Computed values

monoclinic Mg₅VO₆ in C2/m, #12; r²SCAN; largest atomic moment 2.21 μB; magnetisation 0.00 T; lead of parallel spins over the best other order -5 meV per magnetic atom
cubic ZnCr₂O₄ in Fd3̄m, #227; r²SCAN; density 5.39 g/cm³; energy above competing phases -58 meV/atom; cohesive energy 5.11 eV/atom; vs lab value: density 5.3 g/cm³ (spinel)
hexagonal LiBC in P6₃/mmc, #194, (0001) face; r²SCAN (remark: may be polar); surface energy 2.09 J/m2
monoclinic MnVO₄ in C2/c, #15; r²SCANh; calculated least direct gap 2.24 eV; density 3.91 g/cm³; energy above competing phases -7 meV/atom
trigonal BiScTeO₆ in P3̄1c, #163; Boltzmann equation in r²SCAN; share of the lattice thermal conductivity that is tunnelling between modes at 300 K by the Boltzmann equation in r2SCAN 10.86 %; ratio of the best direction's lattice thermal conductivity to the worst's at 300 K by the Boltzmann equation in r2SCAN 1.12; lattice thermal conductivity in its worst direction at 300 K by the Boltzmann equation in r2SCAN 3.32 W/(m K); mean width of the phonons, as a share of their frequency, at 300 K by the Boltzmann equation in r2SCAN 1.85 %; mean lattice thermal conductivity in r2SCAN at 300 K 3.58 W/(m K)
Ba6ZrS8 in Fm-3m; HSE06; calculated least direct gap 3.18 eV
Ga2TeSe2 in I41md; r²SCAN, harmonic; top of the phonon spectrum by r2SCAN 292 cm⁻¹; lowest phonon among the waves that double the cell (negative if imaginary) by r2SCAN 28 cm⁻¹; ratio of the lowest phonon gap's upper edge to its lower (1 if there is no gap) by r2SCAN 1.04; harmonic heat capacity per volume at 298 K by r2SCAN 1.346 MJ/(m³·K)
La4Cu in C2/m; r²SCAN; density 6.28 g/cm³; energy above competing phases 25 meV/atom; cohesive energy 3.97 eV/atom; states at Fermi level 1.09 per eV per atom
cubic Zr₃NbC₄ in Pm3̄m, #221, spin-orbit: if heavy; phonons alone in r²SCAN, at 300 K; phonon-limited resistivity at 300 K in r2SCAN, with any correction for spin-orbit coupling 23.29 μΩ cm; mean free path of electrons at 300 K in r2SCAN, with any correction for spin-orbit coupling 7.2 nm
tetragonal CuIn₂PS₂ in I4̄m2, #119; HSE06; calculated least direct gap 1.01 eV
SrMg4Pd in Pmma, (101) surface; r²SCAN; surface energy 0.73 J/m2
Ba2Zr7O16 in R-3; HSE06; calculated least direct gap 5.69 eV; density 5.95 g/cm³; energy above competing phases 29 meV/atom
trigonal ordered CdTe₀.₅S₀.₅ in P3m1, #156; r²SCAN; calculated Kane energy of the transition across the least direct gap 1.47 eV
orthorhombic NaHf₄N₅ in Immm, #71; r²SCAN; net moment 0.00 μB/atom
CaGeO3 in P-1; r²SCAN; Debye mean of the sound speeds 3.32 km/s; highest sound speed in any direction 6.71 km/s; lowest sound speed in any direction 2.10 km/s; acoustic impedance of a polycrystal 22.0 MRayl; least lattice thermal conductivity at 300 K by Cahill's model 1.00 W/(m K)
tetragonal Li₂MgSiTe₄ in I4̄2m, #121; HSE06; energy of formation -0.74 eV/atom